Calculated properties

[r2SCAN meta-GGA] Sn solute at the Σ9(114)[11̄0] STGB in bcc Mo, substituting for Mo 2.9 Å from the boundary plane, one solute atom per 0.84 nm² (remark: this method missed its lab check): segregation energy from a substitutional site in bulk Mo (negative if bound) = -0.28 eV